Simulation summary

Al<sub>3</sub>CuRhPt in I4/mmm, no. 139 / r2SCAN+SOC (remark: doubtful: the cell and its end members may not have kept one structure) / mixing energy relative to Rh<sub>2</sub>CuAl<sub>3</sub> and Pt<sub>2</sub>CuAl<sub>3</sub> in the P4/mmm structure: 7.865 meV atom⁻¹
Al<sub>6</sub>Cu<sub>2</sub>Rh<sub>3</sub>Pt in I4mm, no. 107 / DFT (r2SCAN) (remark: doubtful: the cell and its end members may not have kept one structure) / mixing energy relative to Rh<sub>2</sub>CuAl<sub>3</sub> and Pt<sub>2</sub>CuAl<sub>3</sub> in the P4/mmm structure: 4.278 meV atom⁻¹
Al<sub>6</sub>Cu<sub>2</sub>RhPt<sub>3</sub> in I4mm, no. 107 / DFT (PBEsol) (remark: doubtful: the cell and its end members may not have kept one structure) / mixing energy relative to Rh<sub>2</sub>CuAl<sub>3</sub> and Pt<sub>2</sub>CuAl<sub>3</sub> in the P4/mmm structure: 5.913 meV atom⁻¹